compound; symmetry; functional; net magnetization [μ_B/atom]
Rh3Zr7; P63mc; DFT-r2SCAN; 0.00
NiKCs2O3; P21/m; DFT-r2SCAN; 0.00
CsTl2NbSe4; I-42m; r²SCAN+rVV10; 0.00
CuTlCs2F6; C2/m; DFT-r2SCAN; 0.00